Simulation summary

optB88-vdW gives HfCuGe (P4/nmm) a D(E) averaged from about 0.2 eV below to about 0.2 eV above EF of 0.334 states/eV per atom.